Computed values

With RPBE, we obtain for the In_Ni-Va_Ni associate in fcc Ni (lowest-energy state along the hop path) an on-site magnetic moment of the solute of -0.1 μ_B and a change in total magnetic moment due to the defect of -2.8 μ_B.